Simulation summary

Task: estimate the HSEsol result for Al$_{3}$V$_{5}$ in I$\bar{4}$m2, No. 119.
Answer: calculated electronic band gap 0.00 eV

Q: What does HSE06 give for the (110) surface of Pd2NiTe4 in C2/m (7.6 Å film)?
A: The calculated electronic band gap is 0.00 eV.

Q: What does r2SCAN+SOC give for the AsFLaRh (1 0 0) surface in P4/nmm, No. 129 (slab thickness = 12.0 Å)?
A: The calculated electronic band gap is 0.00 eV.

Q: What does HSE06 give for the L10 RhV (1 0 1) surface (slab thickness = 4.3 Å)?
A: The calculated electronic band gap is 0.00 eV.

Task: estimate the HSE06 result for the trigonal lithium hexafluorozirconate (10$\bar{1}$1) surface (slab thickness = 9.5 Å).
Answer: calculated electronic band gap 8.57 eV

Q: What does PBEsol give for the Bi$_{3}$Br$_{2}$NaO$_{4}$ (1 1 0) surface in Amm2, No. 38 (slab thickness = 7.8 Å)?
A: The calculated electronic band gap is 2.32 eV.

Q: What does optB88-vdW give for the (100) surface of Hf2CoSn in P21/m (16.3 Å film)?
A: The calculated electronic band gap is 0.00 eV.

Task: estimate the r2SCAN result for the (110) surface of BeGeAs2 in I-42d (3.8 Å film).
Answer: calculated electronic band gap 1.20 eV